Within r²SCAN+rVV10, monoclinic Ta4Cr2PdSe12 in C2/m is found to have a cell volume per atom of 22.2 Å^3/atom.
Rb2Ge4O7 in P-3m1 was studied in r2SCAN meta-GGA, where its cell volume per atom equals 17.2 Å^3/atom.
Mn15SnO24 in R-3 was studied in r²SCAN+U, where its cell volume per atom equals 10.8 Å^3/atom.
orthorhombic HgLiBr3 in Cmc21 was studied in r²SCAN+rVV10, where its cell volume per atom equals 27.3 Å^3/atom.
tetragonal Ir4Cr3V in I4/mmm was studied in r2SCAN meta-GGA, where its cell volume per atom equals 13.7 Å^3/atom.
orthorhombic Pt2Rh5Mo in Pbam was studied in r2SCAN meta-GGA, where its cell volume per atom equals 14.3 Å^3/atom.
Within r2SCAN meta-GGA, hexagonal SnZr4AsN2 in P-6m2 is found to have a cell volume per atom of 16.6 Å^3/atom.
tetragonal InCu2Pt9 in P4/mmm was studied in r2SCAN meta-GGA, where its cell volume per atom equals 15.0 Å^3/atom.